Calculated properties

We ran r²SCAN+D3(BJ) on C₁₇H₂₂B₁₀ (P1̄) (remark: doubtful: the cell isn't fully relaxed; without LO-TO splitting) and found that its top optical phonon is 3213 cm-1.

When C₈H₆O₄ (P1̄) (under 2 GPa) is calculated with r²SCAN+D3(BJ) (remark: without LO-TO splitting), the top optical phonon is 3278 cm-1.

When Sr₂Mg₂ZnAu₃Al₄ (Cm) is calculated with SevenNet-l3i5 (machine-learned potential) (remark: without LO-TO splitting), the top optical phonon is 264 cm-1.

When BaSnCl4 (P4/mmm) is calculated with PET-MAD-S 1.6 (machine-learned potential) (remark: without LO-TO splitting), the top optical phonon is 208 cm-1.

We ran MACE-MPA-0 (machine-learned potential) on RuNi₂Cu₂ (Imm2) (remark: without LO-TO splitting) and found that its top optical phonon is 230 cm-1.

When HfPdGa (P6̄2m) is calculated with MACE-MPA-0 (machine-learned potential) (remark: doubtful: it relaxed to a cell whose proportions differ from the given one's by over 8%; without LO-TO splitting), the top optical phonon is 201 cm-1.

When HgZnS2 (R3m) is calculated with DFT-PBEsol (remark: without LO-TO splitting), the top optical phonon is 324 cm-1.

When AlB2-type HfB2 (P6/mmm) (+3% uniaxial strain along [0001], other dimensions held) is calculated with AM05 (remark: without LO-TO splitting), the top optical phonon is 839 cm-1.

When TlBr₂I (P6₃/mmc) is calculated with DFT-PBEsol (remark: without LO-TO splitting), the top optical phonon is 207 cm-1.

When ordered Ge₀.₅Sn₀.₅HfC (I4̄m2) is calculated with PET-MAD-S 1.6 (machine-learned potential) (remark: doubtful: it relaxed to a cell whose proportions differ from the given one's by over 8%; without LO-TO splitting), the top optical phonon is 710 cm-1.

We ran MACE-MPA-0 (machine-learned potential) on NiPtSi4 (P21212) (remark: without LO-TO splitting) and found that its top optical phonon is 387 cm-1.

When ZnAlSbSe (R3m) is calculated with MACE-MPA-0 (machine-learned potential) (remark: without LO-TO splitting), the top optical phonon is 319 cm-1.

When Y₂SO₆ (I4̄2m) is calculated with MACE-MPA-0 (machine-learned potential) (remark: without LO-TO splitting), the top optical phonon is 1112 cm-1.

When tetragonal CaTiO₃ perovskite is calculated with DFT-r2SCAN (remark: without LO-TO splitting), the top optical phonon is 843 cm-1.

We ran PET-MAD-S 1.6 (machine-learned potential) on CdHg₃PbSe₅ (Imm2) (remark: without LO-TO splitting) and found that its top optical phonon is 173 cm-1.

When Nb₉S₈ (P1) is calculated with PET-OMat-S (machine-learned potential) (remark: without LO-TO splitting), the top optical phonon is 353 cm-1.